Task: estimate the PBE0-D3(BJ) result for the gas-phase reaction OsO2 → OsO + O.
Answer: Os-L bond length in the reactant (L = leaving ligand, bound through O) 1.676 Å, total Mayer-Wiberg bond order to the leaving ligand 1.75, relaxed stretching force constant of the bond being broken 921 N/m, q_Bader(LG), reactant (LG = leaving group) -0.76 e and De (frozen fragment geometries) 616 kJ mol⁻¹